Simulation summary

We ran hybrid DFT (HSE06) on Y3PbC [Pm-3m] (+1.6% biaxial strain in the (110) plane) and found that its theoretical band gap is 0.00 eV.

We ran DFT (r2SCAN) on ScB4N5 [Imm2] and found that its theoretical band gap is 0.35 eV.

We ran hybrid DFT (HSE06) on KAlSe2 [I-42d] (4 GPa) and found that its theoretical band gap is 3.82 eV.

When AuZnI3 [C2/m] (with the lattice vectors of InZnI3) is calculated with evGW0@r²SCAN (remark: doubtful: a control may not isolate what it is meant to, or may not be quite as described), the theoretical band gap is 4.05 eV.

We ran r²SCAN+rVV10 on Pb3CdSe4 [Amm2] (3 GPa) and found that its volume is 25.7 Å³ per atom.

When IrIn2 [Fddd] (biaxial ε_∥ = +3%, (001) plane) is calculated with DFT (r2SCAN), the longest distance from In to its first shell of neighbours is 3.195 Å and the strain normal to the (001) plane is -2.350 %.

When ordered W0.5Mo0.5Se0.75Te1.25 [P3m1] (biaxial ε_∥ = -4.5%, (0001) plane) is calculated with r²SCAN+rVV10, the strain normal to the (0001) plane is 2.314 %.

We ran DFT (PBEsol) on Pd3Ni4 [Imm2] (spins ferromagnetic) and found that its density of states within about 0.4 eV of the Fermi level is 1.481 states/eV per atom, its spin polarisation near the Fermi level is -59.36 % and its largest spin moment on one atom is 0.798 μB.